DFT results

[Eliashberg theory (on r2SCAN's linear response, with PBEsol's spin-orbit correction)] HfSiTe (P4/nmm): Sommerfeld coefficient γ (r2SCAN, SOC-corrected where applicable) = 1.81 mJ/(mol K²), superconducting transition temperature from anisotropic Eliashberg theory in r2SCAN, including any correction for spin-orbit coupling = 0.0 K, r2SCAN electron-phonon coupling constant λ including any spin-orbit correction = 0.20, isotropic Eliashberg T_c (r2SCAN, SOC-corrected where applicable) = 0.0 K, λ_ep⟨(ħω)²⟩ = 159 meV², Allen-Dynes logarithmic average frequency ω_ln (r2SCAN, any SOC correction included) = 22.0 meV
[HSE06 hybrid DFT] Hg2GeSiP4 (I-4): magnetic moment per atom = 0.00 μB per atom
[HSE06 hybrid DFT] GaSiO3 (P-31m): computed minimum direct band gap = 5.27 eV
[full matrix elements in PBEsol, on HSE06's bands] chalcopyrite BeSnAs2 (I-42d): μ_p (full-matrix-element calculation) = 710 cm²/Vs
[HSE06 hybrid DFT] tetragonal Y2Ge2O7: computed bandgap energy = 5.83 eV
[r2SCAN+rVV10] MgCd2Se2S (Cmc21): magnetic moment per atom = 0.00 μB per atom
[G0W0 from PBEsol] NbTi3 (Pmmn), start: PBEsol: electron lifetime at 2 eV (G0W0 on PBEsol) = 2.88 fs, hot-electron inelastic scattering length at 2 eV by G0W0 starting from PBEsol = 0.9 nm, PBEsol+G0W0 quasiparticle lifetime of holes 2 eV below the Fermi level = 2.5 fs, PBEsol+G₀W₀ inelastic mean free path (IMFP) of 2 eV holes = 0.6 nm, hot-electron inelastic scattering length at 5 eV by G0W0 starting from PBEsol = 0.4 nm
[r2SCAN meta-GGA] ZrTi2N2 (P-3m1) (remark: the magnetic order is undecided): magnetic moment per atom = 0.08 μB per atom
[Boltzmann equation in r2SCAN+rVV10] Zn3HgTe4 (Pmn21): fraction of the phonon thermal conductivity carried by interband tunneling at room temperature (r2SCAN BTE) = 4.38 %, ratio of largest to smallest principal lattice thermal conductivity at room temperature from the phonon Boltzmann equation at the r²SCAN level = 1.41, lowest directional κ_L at room temperature (r2SCAN, phonon BTE) = 2.05 W/m-K, average frequency-normalised phonon linewidth at room temperature (Boltzmann transport, r2SCAN) = 1.64 %, direction-averaged lattice thermal conductivity κ_L at room temperature from dispersion-corrected r2SCAN = 2.47 W/m-K
[r2SCAN meta-GGA] (01-12)-oriented PrBa2SbO6 surface (R-3): surface energy σ = 1.03 J m-2
[r2SCAN+rVV10] (010)-oriented ZnCd2Se3 surface (Cc): ionization potential = 5.99 eV
[r2SCAN meta-GGA] (30-31)-oriented Hf5Sc surface (P-62m): WF = 3.31 eV
[HSE06 hybrid DFT] NO3Cl (P212121): computed bandgap energy = 4.99 eV
[r2SCAN+rVV10] Pd2CsSb (Pmmn): lowest plasma energy E_p over electric-field directions = 0.64 eV, intermediate-to-maximum principal plasma frequency ratio = 0.94, planar-surface α_s = 54 %, visible light transmittance of a film 10 nm thick = 57 %, −Re(ε)/Im(ε) at a wavelength of 633 nm = 0.00, 633 nm reflectivity = 41 %
[Boltzmann equation in the hybrid HSE06] rhombohedral NbLiO3 (R3c): coherence (tunnelling) conductivity normalised to total κ_L at room temperature (HSE06 + BTE) = 12.15 %, highest-to-lowest directional ratio of lattice thermal conductivity κ_l at room temperature obtained by solving the BTE with HSE06 = 1.39, LTC in the most thermally resistive direction at room temperature from the phonon Boltzmann equation at the HSE06 level = 3.57 W/m-K, mean relative phonon linewidth at room temperature (BTE, HSE06) = 3.51 %, directionally averaged HSE06 κ_L at room temperature = 4.03 W/m-K; vs experiment: thermal conductivity = 4.6 W/(m K)
[r2SCAN meta-GGA] (109)-oriented Ga3Fe2Mn4 surface (I4/mmm): WF = 4.50 eV
[r2SCAN meta-GGA] Sn3GaZr5 (P63/mcm): E_form = -0.72 eV per atom
[r2SCAN meta-GGA] Sn2CuBa (Cmcm): E_form = -0.50 eV per atom
[r2SCAN meta-GGA] Be3Fe2B (R-3m): magnetic moment per atom = 0.76 μB per atom
[time-dependent r2SCAN] rock-salt SrS (Fm-3m): main peak position of the TDDFT energy-loss function = 13.2 eV
[r2SCAN meta-GGA] Sn8Ba3Li4 (C2/m): average volume per atom = 28.6 Å3/atom
[HSE06 hybrid DFT] Al5C3N (P63/mmc): magnetic moment per atom = 0.00 μB per atom
[r2SCAN+rVV10] (11-20)-oriented Zn4NaSb3 surface (P63/mmc): surface energy σ = 0.50 J m-2
[HSE06 hybrid DFT] CaTi2O5 (Pmmn): E_form = -3.25 eV per atom
[Boltzmann equation in r2SCAN+rVV10, with Mg's mass set to 112.4] Mg4TeSe3 (Pmn21), temperature: 300, mass of: Mg, mass: 112.4: relative coherence contribution to the lattice thermal conductivity at room temperature (BTE, r2SCAN, one element's mass changed) = 2.21 %, Γ_4ph/Γ_total of heat-carrying phonons at room temperature (r2SCAN, BTE, mass of one element changed) = 12.7 %, κ-weighted median phonon MFP at room temperature with mass substitution on one element (Boltzmann transport, r2SCAN meta-GGA) = 108.4 nm, κ_L along a at room temperature (BTE, r2SCAN, one element's mass modified) = 6.47 W/m-K, κ_L along b at room temperature (r2SCAN, phonon BTE, modified mass for one element) = 6.38 W/m-K, r²SCAN Boltzmann transport lattice thermal conductivity κ_lat along c at room temperature with an artificial mass for one element = 6.94 W/m-K
[r2SCAN meta-GGA] CdSn3Nb2O9 (Cm): crystallographic density D_x = 5.70 g/cm³, E_hull (compound itself excluded from the hull) = 89 meV atom⁻¹, atomisation energy per atom = 5.29 eV per atom
[HSE06, on the structure from r2SCANh] natrotantite (Ta4Na2O11): electronic contribution to the relative permittivity at the HSE06 level = 4.40
[r2SCAN meta-GGA] GaInMgTe4 (I-4): shear modulus G = 14 GPa, Young's modulus E = 36 GPa
[r2SCAN+rVV10] MnK2Br5 (Cmcm): magnetic moment per atom = 0.00 μB per atom
[r2SCAN meta-GGA] (010)-oriented Sn3Ba7O2 surface (Cmmm): WF = 2.62 eV
[r2SCAN+rVV10] (20-21)-oriented Tb4TeS3 surface (P63/mmc): surface energy σ = 1.20 J m-2
[TASK] Nb2SrO4 (Pbcm): computed difference between the minimum direct gap and the fundamental gap with the TASK functional = 0.05 eV